Calculated properties

| Crystal | Space group | Theory | Result |
|---|---|---|---|
| Y5LaN6 | C2/m, No. 12 | r²SCAN | density 6.024 g/cm³; mean distance to the nearest neighbour 2.429 Å; lattice constant a 6.088 Å; lattice constant b 10.54 Å; lattice constant c 6.080 Å; β of the conventional cell 109.5 ° |
| ZrTi4VN6 | P3m1, No. 156 | r²SCAN | density 5.928 g/cm³; mean distance to the nearest neighbour 2.121 Å; lattice constant a 3.021 Å; lattice constant c 14.81 Å; mean distance from the V site to its 6 nearest neighbours 2.096 Å |
| CsLiTe | Pnma | r²SCAN | density 3.678 g/cm³; mean distance to the nearest neighbour 3.037 Å; lattice constant a 8.945 Å; lattice constant b 4.874 Å; lattice constant c 11.08 Å; mean distance from the Cs site to its 16 nearest neighbours 4.324 Å |
| Cu2ZnGeSeS3 | Cm, No. 8 | r²SCAN | density 4.740 g/cm³; mean distance to the nearest neighbour 2.292 Å; lattice constant a 7.595 Å; lattice constant b 7.541 Å; lattice constant c 6.576 Å; β of the conventional cell 125.0 ° |
| ordered Ta0.25Nb0.75 | P2/m, No. 10 | r²SCAN | density 10.57 g/cm³; mean distance to the nearest neighbour 2.848 Å; lattice constant a 2.864 Å; lattice constant b 4.657 Å; lattice constant c 5.493 Å; β of the conventional cell 99.87 ° |
| Mg3HgS2Se2 | Pmm2, No. 25 | HSE06 | density 4.080 g/cm³; mean distance to the nearest neighbour 2.506 Å; lattice constant a 4.158 Å; lattice constant b 8.301 Å; lattice constant c 5.844 Å; mean distance from Mg to its 4 nearest neighbours 2.516 Å |
| Sc2SnS | R-3m, No. 166 | r²SCAN | density 4.787 g/cm³; mean distance to the nearest neighbour 2.679 Å; lattice constant a 3.627 Å; lattice constant c 21.98 Å; mean distance from the Sn site to its 6 nearest neighbours 3.026 Å |
| SrNi2Al9 | P6/mmm, No. 191 | r²SCAN | density 3.550 g/cm³; mean distance to the nearest neighbour 2.514 Å; lattice constant a 7.863 Å; lattice constant c 3.913 Å; mean distance from the Ni site to its 9 nearest neighbours 2.458 Å |